Relaxed structures from a DFT study of the reaction WF6* + Si* → WF5* + SiF* on Si-terminated tetragonal WSi2(112) precovered with 14.5 Si per nm²

They can include metastable forms and reference structures, such as a clean host or a free molecule. Learned potentials proposed many of the starting structures, and made any amorphous part.

A slab (Si78W24), relaxed in rev-vdW-DF2 with the first 48 atoms held:
102
Lattice="12.8777 0 0 -3.2607 9.6582 0 0 0 30" pbc="T T F"
Si 3.079 3.092 6
Si 9.518 3.092 6
Si -0.154 6.311 6
Si 6.285 6.311 6
Si 3.051 9.531 6
Si 9.49 9.531 6
Si 5.51 2.3 6.67
Si 11.949 2.3 6.67
Si 2.276 5.519 6.67
Si 8.715 5.519 6.67
Si -0.957 8.739 6.67
Si 5.482 8.739 6.67
W 1.479 1.485 7.321
W 7.918 1.485 7.321
W 4.685 4.705 7.321
W 11.124 4.705 7.321
W 1.451 7.924 7.321
W 7.89 7.924 7.321
Si 3.887 0.671 7.973
Si 10.326 0.671 7.973
Si 0.654 3.89 7.973
Si 7.093 3.89 7.973
Si 3.86 7.109 7.973
Si 10.299 7.109 7.973
Si 3.085 3.098 8.643
Si 9.524 3.098 8.643
Si -0.148 6.317 8.643
Si 6.29 6.317 8.643
Si 3.057 9.537 8.643
Si 9.496 9.537 8.643
W 5.493 2.283 9.294
W 11.932 2.283 9.294
W 2.26 5.503 9.294
W 8.699 5.503 9.294
W -0.973 8.722 9.294
W 5.465 8.722 9.294
Si 1.462 1.468 9.946
Si 7.901 1.468 9.946
Si 4.668 4.688 9.946
Si 11.107 4.688 9.946
Si 1.435 7.907 9.946
Si 7.874 7.907 9.946
Si 3.893 0.676 10.616
Si 10.332 0.676 10.616
Si 0.66 3.896 10.616
Si 7.099 3.896 10.616
Si 3.866 7.115 10.616
Si 10.304 7.115 10.616
W 3.076 3.089 11.314
W 9.511 3.081 11.256
W -0.154 6.323 11.274
W 6.286 6.317 11.32
W 3.037 9.521 11.313
W 9.493 9.533 11.31
Si 5.507 2.259 11.902
Si 11.923 2.304 11.884
Si 2.268 5.504 11.899
Si 8.728 5.499 11.875
Si -0.989 8.747 11.91
Si 5.456 8.73 11.902
Si 4.688 4.689 12.633
Si 7.895 7.955 12.644
Si 1.446 1.475 12.65
Si 7.889 1.459 12.716
Si 11.096 4.678 12.652
Si 1.45 7.938 12.699
W 10.354 0.716 13.207
W 0.641 3.929 13.191
W 7.146 3.895 13.199
W 10.33 7.105 13.207
W 3.877 0.718 13.284
W 3.876 7.101 13.282
Si 9.568 3.138 13.842
Si -0.186 6.28 13.808
Si 6.28 6.248 13.894
Si 2.968 3.167 13.977
Si 9.34 9.312 14.112
Si 2.988 9.495 14.051
Si -0.645 2.109 14.465
Si 5.399 2.624 14.48
Si 2.105 5.709 14.522
Si 8.629 5.67 14.487
Si -0.759 8.569 14.514
Si 5.396 9.024 14.476
Si 2.696 1.415 15.647
Si 4.661 5.994 15.694
Si 9.778 1.45 15.779
Si 7.812 3.277 15.777
Si -0.355 4.341 15.75
Si 10.755 6.119 15.783
Si 4.795 0.396 16.142
Si 0.58 0.448 16.25
Si 6.902 6.907 16.203
Si 3.646 3.912 16.333
Si 3.552 7.998 16.261
Si 1.609 5.383 16.825
Si -1.118 8.104 16.818
Si 11.845 2.233 16.884
Si 5.647 2.525 16.889
Si 8.641 5.33 16.925
Si 5.718 8.962 16.875
Si 1.331 7.88 17.379
